Simulation summary

monoclinic ZrO₂, complex of oxygen-site nitrogen and zirconium-site germanium, charge +4, at a 3-fold site of O, C1 symmetry, local vibrational mode: the highest of 2, mainly a stretch of O-N by DFT (r2SCAN) (remark: its lab check passed, but had no case like this) -> harmonic frequency ω 1267 1/cm, harmonic wavenumber after ¹⁴N → ¹⁵N isotopic substitution at the defect N atom 1243 1/cm, harmonic LVM frequency with one ¹⁶O located 1.29 Å from the defect N replaced by ¹⁸O 1239 1/cm
Pd diffusion in bulk hcp Ru by DFT (PBEsol) (remark: the same calculation in r2SCAN missed its lab check) -> energy penalty for substitutional occupancy by Pd relative to its most stable state there 0.00 eV, energy difference between the substitutional Pd–vacancy pair on Ru sites and the most stable state of Pd there 2.83 eV
Ga-Zn-O in the amorphous phase (Ga:Zn at. ratio 1:2), O atom (bonded to 2 Ga and 1 Zn; to 3 Ga and 1 Zn without the defect; 1.68 Å from the defect) at interstitial H (charge -1; as a hydroxyl; nearest metals Zn at 2.5 Å, Ga at 2.5 Å, Zn at 2.6 Å, Ga at 2.7 Å and Zn at 2.8 Å) by HSE06 on r²SCAN geometries (remark: such values missed their lab check; a learned potential made the glass; it may ionize in a larger cell; metals trap two of the electrons, and in HSE06 such forms are almost never as stable as charge +1) -> C_Q(¹⁷O) -3.25 MHz
aqueous cleavage of the Ge-O bond of Ge(GeH3)3-OH (a cluster model of germanium) by OH⁻, with 3 extra explicit water molecules and 1 M etchant, via an associative route by r²SCAN-D4/SMD//B3LYP-D4 (remark: this method missed its lab check; no saddle was found, so a constrained structure stands in for it) -> free energy of the Ge–O bond-forming transition state TS1 relative to the isolated reactants at 25 °C 36.2 kJ/mol
monoclinic HfO₂, complex of hafnium-site tungsten and hafnium-site aluminum, charge -2, spin 3/2, about C1 symmetry, nucleus: Hf with 7 O at 2.02 to 2.27 Å, 3.36 Å from the atom with the most spin by DD-PBE0 on HSE06 geometries -> Voronoi spin population of the atom 0.011 electrons
amorphous indium gallium zinc oxide with an atomic ratio of In:Ga:Zn = 2:3:1, O atom (bonded to 4 In; to 3 In without the defect; 3.58 Å from the defect) at interstitial H (charge +1; as a hydroxyl; nearest metals Zn at 2.5 Å, In at 2.7 Å, Zn at 2.7 Å, In at 2.8 Å and Ga at 3.1 Å) by HSE06 on r²SCAN geometries (remark: such values missed their lab check; a learned potential made the glass; includes a lasting rearrangement of the glass) -> C_Q(¹⁷O) 3.63 MHz
hexagonal La2O3 (P-3m1), Hf on La's site next to Zr on La's site, charge +1, spin 1/2, about Cs symmetry, nucleus: La with 7 O at 2.38 to 2.89 Å, 3.49 Å from the atom with the most spin, mean of 2 alike by hybrid DFT (HSE06) (remark: this charge is never the stable one; the isotropic part lacks core polarization) -> isotropic hyperfine constant a_iso of ¹³⁹La 20.8 MHz, anisotropic ¹³⁹La hyperfine coupling constant b (A∥ = a + 2b) 5.81 MHz
InAl₃P₄ (P4̄3m), aluminum-site scandium, ordered phase of the alloy by DFT (r2SCAN) -> Sc–P nearest-neighbour bond length for charge 0 2.54 Å, displacement of Sc from the lattice site in charge state 0 0.01 Å
α-Al₂O₃ (R3̄c), aluminum-site technetium, total magnetization (μB): 2 for q = 0, 1 for q = -1 by DFT (r2SCAN) (remark: such values missed their lab check) -> E_rel (q = 0, from the q = -1 geometry) 1.05 eV, mean number of phonons emitted (Huang–Rhys factor) on relaxing in charge state 0 from the charge -1 geometry 12, effective vibrational quantum ħΩ at charge 0 along the generalized coordinate Q between charge states 0 and -1 76 meV, E_rel (q = -1, from the q = 0 geometry) 1.04 eV, mean number of phonons emitted (Huang–Rhys factor) on relaxing in charge state -1 from the charge 0 geometry 12, effective vibrational quantum ħΩ at charge -1 along the generalized coordinate Q between charge states 0 and -1 74 meV
clean W(110) surface, C atom (in C2H5; bonded to 2 H and C, and to 3 W of the surface; one of 2 alike) of the adsorbed product of the step ZnEt* → Zn* + Et* (earlier: ZnEt2 dissociates at its bond to Et), θ = 0.88 nm⁻² by RPBE ΔSCF on r²SCAN+rVV10 geometries (remark: not checked against measurements; the product may have lower forms) -> C 1s CLS (reference: C bonded to 3 H and C in gas-phase Et2Zn, work function φ of the adsorbate-free surface added) -0.76 eV
3-atom Mn nanocluster on a single-layer 1T-SnS₂ nanosheet, putative ground state, reactive adsorption included by r²SCAN+rVV10 (remark: it reacts with the surface, and a lower structure may well be missing) -> minimum Mn–Mn distance within the cluster 2.58 Å, distance to the nearest surface S atom 2.25 Å, sum of the Bader charges of the cluster atoms 2.98 e, net Hirshfeld spin moment of the cluster 4.5 μB, adhesion energy from a single-point free-cluster reference at the supported geometry (positive if bound) 9.42 eV
clean β-Si₃N₄(0001) surface, F atom (bonded to Si of the surface) of reacted BF3 (split into BF2 (on N and Si) and F (on Si)), θ = 0.67 nm⁻² by r²SCAN ΔSCF on r²SCAN+rVV10 geometries (remark: its lab check passed, but had no case like this; the surface is metastable, as it has a lower form; other products may be lower) -> F 1s core ionization energy (relative to the vacuum level of the surface with no adsorbate, calibrated using one experimental peak) 691.93 eV
substitutional Co on the Al site at the Σ5(210)[001] symmetric tilt grain boundary of CsCl-type NiAl, segregant areal density 5.45 nm^-2 by PBEsol + Landauer transport (remark: the same calculation in r2SCAN missed its lab check on pure metals' clean boundaries; what a magnetic solute adds depends strongly on the functional; may not be converged) -> additional specific resistance due to the solute 0.418 fΩ m², areal resistance 1.20 fΩ m², R̄ 55.1 %, Landauer conductance per unit area 0.4590 ×10¹⁵ S/m²
free-standing (101)-oriented anatase TiO₂ film (I41/amd, 6 cation layers thick), Zn-doped on Ti sites in a 2×1 cell, 1 Zn and 1 O vacancy per 39 Å² cell, bare, dopants in the middle layers by r²SCAN+rVV10 (remark: not checked against measurements) -> solution energy (taking up wurtzite ZnO and giving off rutile TiO2) 1.883 eV per Zn, absolute change on doping in the vacuum-level difference between the two faces 0.08 eV
amorphous indium gallium zinc oxide with an atomic ratio of In:Ga:Zn = 10:1:1, O atom (neighbours In at 2.08 Å (which has 3 O), In at 2.12 Å (5 O), In at 2.26 Å (5 O), In at 2.52 Å (6 O); 2.87 Å from the defect) at an O vacancy (charge 0; the missing O was bonded to 4 In; nearest metals In at 1.4 Å, In at 2.1 Å, In at 2.2 Å, In at 2.5 Å and In at 3.8 Å), 1 eV broadening applied, energy calibrant: measured ZnO peak by r²SCAN with half a core hole (remark: such values missed their lab check; a learned potential made the glass; it may ionize in a larger cell) -> E_onset (O K-edge, σ = 0.25 Mb) 530.86 eV, E_centroid (O K-edge XAS, 528–548 eV) 538.03 eV, energy position of peak 1 of 3 in the O K-edge X-ray absorption near-edge structure 532.8 eV, energy of the 2nd of 3 peaks in the O K-edge XANES 535.7 eV, O K-edge photoabsorption peak location (no. 3 of 3) 538.6 eV
an O dangling bond (backed by one Hf) near the interface of amorphous HfO2 on monolayer WSe2, 1.3 Å into the amorphous HfO2 from interface 1 by HSE06+D3(BJ) (remark: one site in one model; includes a wider rearrangement of the stack; this method missed its lab check; includes rebonding) -> mass-weighted structural difference between the equilibrium geometries in charge states +1 and -1 13.3 amu^½ Å